Computed values

crystal & space group & case & theory & density of states within about 0.4 eV of the Fermi energy [states/eV per atom] \\
\hline
BaSrPtZn & R3m & K substituting for Sr, 1 in 7 & DFT-HSE06 & 0.557 \\